Compound; System; Functional; Remark; Energy relative to AbA BcB stacking [meV per unit cell]; Interlayer spacing between the facing atomic planes [Å]
bilayer of H-MoSeTe (Se-Mo-Te from the bottom) in AbA CaC stacking; stacking order: bottom → top, anions: uppercase; rev-vdW-DF2; "not checked against measurements; sensitive to the choice of valence shells"; 9.30; 3.313
bilayer of WSSe (Se-W-S from the bottom) on WSSe (S-W-Se from the bottom) midway between AbA BcB and AbA CaC stacking; under +4% biaxial strain, stacking listed bottom to top, anions in uppercase; rev-vdW-DF2; "not checked against measurements; sensitive to the choice of valence shells"; 17.30; 3.293